Formula & Symmetry & Case & Functional & Total energy per atom referenced to zero strain [meV atom⁻¹] & Average in-plane stress (σ$_{xx}$ + σ$_{yy}$)/2 (tensile > 0) [GPa] \\
\hline
Ge$_{3}$N$_{4}$ & #159 & -2.4% biaxial strain in the (0001) plane & DFT-PBEsol & 15.76 & -8.508 \\